Simulation summary

cubic perovskite TiBaO₃ | r2SCAN meta-GGA | net moment: 0.00 μB per atom